First-principles data

1. Sc3Pd2Ni (space group P-3m1): r²SCAN+rVV10 density of states within about 0.4 eV of the Fermi energy 0.651 states/eV per atom
2. O8 Sc2 V3 (space group C2/m), (100) surface, 14.9 Å slab: r²SCAN+rVV10 total magnetic moment per atom 0.38 μB/atom
3. Au3 Pt1 (space group R-3m), (11-20) surface, 5.7 Å slab: PBEsol E_surf 1.53 J/m^2
4. Mg4 Pb4 S7 Se1 (space group C2/m): mTASK calculated largest spacing between adjacent energy levels near the Fermi level 1.630 eV, calculated energy gap between occupied and unoccupied states 1.630 eV